4H-SiC in P63mc, Cl on C's site next to interstitial H, 4H polytype, charge +2, Cs symmetry, local vibrational mode: the 2nd highest of 3, a bend or wag of H across its bond to Si | r²SCAN (remark: the structure may be metastable in r2SCAN) | deuterium isotopic shift Δν in the harmonic approximation (D substituted for the defect H): -362.6 cm-1 | harmonic isotopic frequency ratio ω_H/ωD (D substituted for the H atom of the defect): 1.349
alpha-quartz SiO₂, pair made of substitutional C on the Si site and substitutional Zr on the Si site (C_{Si}–Zr_{Si}), charge 0, C1 symmetry, local vibrational mode: the 4th highest of 5, in a phonon gap | r²SCAN (remark: its lab check passed, but had no case like this; the structure may be metastable in r2SCAN) | Δω_harm (¹²C→¹³C at defect C): -12.0 cm-1
monoclinic InGaZnO₄ in P2/m, pair made of substitutional Si on the Ga site and substitutional Si on the Ga site (Si_{Ga}–Si_{Ga}), Ga and Zn ordered in rows, charge +2, Ci but nearly C2h symmetry, local vibrational mode: the 2nd highest of 8 | r²SCAN (remark: its lab check passed, but had no case like this) | harmonic isotope shift for ²⁸Si → ³⁰Si at both Si atoms of the defect: -12.7 cm-1
monoclinic HfO2 in P21/c, Be on Hf's site, charge -2, C1 symmetry, local vibrational mode: the highest of 2 | r²SCAN (remark: its lab check passed, but had no case like this) | ¹⁶O → ¹⁸O isotope shift of the harmonic frequency for an O atom 1.53 Å from the defect Be atom: -9.3 cm-1